Simulation summary

CCSD(T)-corrected RPA+rSE//r2SCAN+rVV10 run on HBr adsorbed on Si(100)-(2×1) with one OH and one H per dimer, all OH on the same side of the row, coverage 0.85 per nm², intact (remark: not checked against measurements; at best metastable, as a reacted form is lower in r2SCAN+rVV10) finished: Ead (negative values indicate attraction to the surface) = -0.37 eV
r2SCAN+rVV10 run on amorphous SiO2 with a methylated surface, used as a model of SiOCH, having 2.8 Si-CH3 and 1.4 OH per square nanometer, inhibitor layer of (3-aminopropyl)triethoxysilane (bound by APTES + H* → SiC7H18NO2* + C2H6O), 1.45 nm² cell (remark: this method missed its lab check on layers' densities and losses; another form might fill its gaps; one patch of a glass that a learned potential made; the slab may have a lower form; this layer may not form) finished: reaction energy per added molecule from 0 to 0.7 per nm² = -0.94 eV, reaction energy per added molecule from 0.7 to 1.4 per nm² = 0.45 eV
HSE06//r2SCAN+rVV10 run on initially bare bixbyite In2O3(111), after adsorbing 6.8 H per nm², reaction 1/2 H2(g) → H(surface), 1.78 nm² cell (remark: not checked against measurements; a rebuilt layer, which a real surface needn't reach; electrons probably enter the slab's conduction band, so it's sensitive to the cell and method; its electronic state is in doubt) finished: average ΔE of reaction over the coverage range from zero to the present coverage = -0.27 eV, average ΔE of reaction over the coverage range from 4.5 per nm² to the present coverage = -0.08 eV
RPBE//rev-vdW-DF2 run on SiH3CH3 adsorbed on Si-terminated CoSi2(111) (remark: the same calculation in rev-vdW-DF2 missed its lab check) finished: adsorption energy, with more negative values meaning stronger binding = 0.14 eV, E_f [CH4(g)/SiH4(g)/H2(g) reference] = 0.46 eV